Within rev-vdW-DF2//PBE0-D3(BJ), the gas-phase reaction CH3C(CH2)NCH2 → CH2CCH2 + CH2NH (remark: not checked against measurements) is found to have a reaction enthalpy at 298 K of 142.2 kJ/mol.